| compound | symmetry | case | functional | remark | surface energy [J/m2] |
|---|---|---|---|---|---|
| SrSn₂As₂(112̄0) slab | R3̄m | thickness t = 8.4 Å | HSE | doubtful: it includes the strain energy of another functional's geometry | 0.53 |
| Zr₃Ti₂N₅(010) slab | Immm | thickness t = 4.4 Å | r²SCAN+D3(BJ)+SOC | - | 1.86 |
| Ti2TaMn | P4/mmm | (110) surface, 8.4 Å film | HSE | doubtful: it includes the strain energy of another functional's geometry | 2.55 |
| Au₆CuAl₂(001) slab | Fmmm | thickness t = 12.4 Å | HSE | doubtful: it includes the strain energy of another functional's geometry | 1.03 |
| TaRh4Al5 | P4/mmm | (110) surface, 6.2 Å film | r²SCAN+SOC | doubtful: it includes the strain energy of another functional's geometry | 2.14 |
| SrPt2ZnGe | I-4m2 | (100) surface, 6.5 Å film | r²SCAN | - | 1.00 |
| Hf₂ZrC₂N(112̄0) slab | P3̄m1 | thickness t = 9.8 Å | GAM | doubtful: it includes the strain energy of another functional's geometry | 3.08 |
| Ta₄WMn₅(110) slab | P4/mmm | thickness t = 8.5 Å | PET-OMat-S (machine-learned potential) | - | 2.67 |
| Zr₂TiZn₃(101) slab | P4/mmm | thickness t = 9.2 Å | vdW-DF3-opt1 | doubtful: it includes the strain energy of another functional's geometry | 2.14 |
| Ta₃W₂C₅(010) slab | Immm | thickness t = 8.8 Å | PET-OMAD-S (machine-learned potential) | - | 1.42 |
| YAgS₂(100) slab | C2 | thickness t = 10.0 Å | r²SCAN | - | 0.60 |
| Sn₅As₄P(001) slab | I4/mmm | thickness t = 14.2 Å | HSE | doubtful: it includes the strain energy of another functional's geometry | 0.35 |
| SrCu₃(112̄0) slab | R3̄m | thickness t = 8.3 Å | N12-SX | doubtful: it includes the strain energy of another functional's geometry | 1.00 |
| NbW₄Mo₅(101) slab | P4/mmm | thickness t = 9.3 Å | HSE | doubtful: it includes the strain energy of another functional's geometry | 3.93 |
| RhTeS₂(101̄0) slab | R3̄m | thickness t = 10.2 Å | GGA-PBEsol | - | 0.85 |
| NbAu₄(100) slab | I4/m | thickness t = 9.6 Å | GGA-PBEsol | - | 1.79 |